First-principles data

Compound; Symmetry; Case; experiment; Method; Remark; Result
cubic ordered InAs0.25P0.75; No. 215; -; -; PET-MAD-S 1.6 (machine-learned potential); -; average volume per atom 26 Å3/atom
anatase HfO2; I41/amd; neutral Hf vacancy, 30-atom cell, Hf-rich; -; WC; doubtful: it includes the strain energy of another functional's geometry; defect formation enthalpy ΔHf 18.4 eV
rhombohedral IrCo6; No. 148; (10-11) face, 12.5 Å thick film; -; DFT (PBEsol); -; "density of electronic states g(E) within roughly 0.2 eV on either side of the Fermi level 1.401 states/eV per atom; DOS spin polarization near EF -42.74 %; largest atomic spin magnetic moment 1.951 μ_B"
orthorhombic LiMgN; -; neutral magnesium-on-lithium antisite (MgLi), 24-atom supercell, elemental reference states; -; MACE-MPA-0 (machine-learned potential); -; defect formation enthalpy ΔHf 0.1 eV
tetragonal CuPt; No. 123; (110) face, 5.9 Å thick film; -; MEAM (force field); -; surface energy γ 2.0 J/m^2
monoclinic SnPb4S3Te2; No. 8; neutral lead vacancy defect (VPb) (site 2 of 4), 30 atoms per supercell; -; r2SCAN meta-GGA; doubtful; "total magnetization of the cell 0.444 μ_B; largest atomic spin magnetic moment 0.027 μ_B"
monoclinic Ga2Al5PAs6; No. 8; -; -; DFT (PBE); -; conduction-band effective mass 0.09 mₑ
cubic NaTl; No. 221; (110) face, 13.6 Å thick film; -; DFT (PBE); -; E_vac − EF 3.0 eV
Ge3Si3C; Cm; -; -; PBE+D3; -; density of electronic states g(E) within roughly 0.4 eV on either side of the Fermi level 0.067 states/eV per atom
monoclinic ordered MoS0.5Se1.5; No. 8; -; -; DFT-LDA; -; calculated bandgap 0.6 eV
AlTaO4; I41md; (110) surface, 9.2 Å film; -; DFT-LDA; -; EA 5.3 eV
orthorhombic CaI2; No. 58; -; CaI2 (hexagonal, P-3m1): formation enthalpy = -533 kJ/mol (298 K); PET-MAD-S 1.6 (machine-learned potential); -; formation energy per atom -2.0 eV atom⁻¹
tetragonal LaBi2Pb; No. 123; -; -; r2SCAN meta-GGA; -; "ρ_calc 10.12 g/cm^3; mean distance to the closest neighbouring atom 3.478 Å; a 5.224 Å; cell parameter along the c axis 4.592 Å; mean bond length at the Pb site for 12-fold coordination 3.550 Å; mean bond length at the Bi site for 12-fold coordination 3.550 Å"
orthorhombic Ag2CuAl2; No. 71; (010) face, 7.8 Å thick film; -; DFT (PBE); -; density of electronic states g(E) within roughly 0.2 eV on either side of the Fermi level 0.398 states/eV per atom
FeB-type TiSi; No. 62; (100) face, 9.8 Å thick film; -; r2SCAN+rVV10; -; E_vac − EF 3.0 eV
orthorhombic WCr2Si6; No. 21; (001) face, 19.2 Å thick film; -; DFT (PBEsol); doubtful; surface energy γ 2.1 J/m^2
rhombohedral LiBiSe2; No. 166; neutral lithium-on-bismuth antisite (LiBi), 28 atoms per supercell; -; DFT (PBE); -; "average nearest-neighbor outward relaxation at the defect site -0.071 Å; largest atomic shift in the host crystal 0.243 Å"
cubic MgSn3Se4; No. 221; -; -; MACE-MPA-0 (machine-learned potential); -; Debye characteristic temperature from elastic data 212.3 K
CoAl; -; film, in (100) orientation,, around 8 Å in thickness, indices relative to the ordered structure's axes, outermost Al exchanged for Ga; -; WC; -; "density of electronic states g(E) within roughly 0.2 eV on either side of the Fermi level 1.058 states/eV per atom; DOS spin polarization near EF -49.94 %; largest atomic spin magnetic moment 1.265 μ_B"
CdI2-type PtSe2; -; -; a = 3.724, c = 5.062 Å (trigonal, C6); PBE+D3(BJ); -; "a 3.772 Å; cell parameter along the c axis 4.819 Å"
orthorhombic ZnSiN2; No. 33; (010) face, 12.6 Å thick film; -; HSE06@PBE; -; calculated bandgap 3.9 eV
tetragonal NaFeAs; No. 129; (100) face, 9.7 Å thick film; -; DFT (PBEsol); doubtful; surface energy γ 1.1 J/m^2
Fe2Ni2Tl2Te3S; C2; -; -; DFT-LDA; not the ground state; "density of electronic states g(E) within roughly 0.4 eV on either side of the Fermi level 0.882 states/eV per atom; DOS spin polarization near EF -6.77 %; largest atomic spin magnetic moment 1.972 μ_B"
orthorhombic ordered W0.5Mo0.5Si2; No. 65; (010) face, 3.9 Å thick film; -; PET-MAD-S 1.6 (machine-learned potential); -; surface energy γ 2.1 J/m^2
monoclinic In2Ga3As2N3; No. 5; -; -; PET-MAD-S 1.6 (machine-learned potential); -; bulk elastic modulus 107 GPa
monoclinic PdSeS; No. 14; -; -; DFT (PBEsol); -; formation energy per atom -0.3 eV atom⁻¹
monoclinic Na2CdSnSe4; No. 12; -; -; PET-OMat-S (machine-learned potential); -; bulk elastic modulus 35 GPa
orthorhombic Al3PN2; No. 36; (110) face, 5.0 Å thick film; -; DFT (PBE); -; valence band maximum below the vacuum level 5.9 eV
orthorhombic Co9Cu; No. 38; (010) face, 18.8 Å thick film; -; DFT (PBE); -; "mean distance to the closest neighbouring atom 2.452 Å; film thickness t from the outermost nuclear positions 17.37 Å; shortest interatomic contact 2.394 Å"
rhombohedral ordered CdSe0.5Te0.5; No. 160; (11-20) face, 4.5 Å thick film; -; MACE-MPA-0+D3(BJ) (machine-learned potential); -; surface energy γ 0.3 J/m^2
orthorhombic ordered NiSi0.5Ge0.5; No. 26; -; -; r2SCAN meta-GGA; -; density of electronic states g(E) within roughly 0.4 eV on either side of the Fermi level 0.286 states/eV per atom
orthorhombic Fe2CoNi; No. 47; -; -; DFT (PBE); without LO-TO splitting; maximum zone-center phonon frequency (no LO-TO splitting) 295 cm-1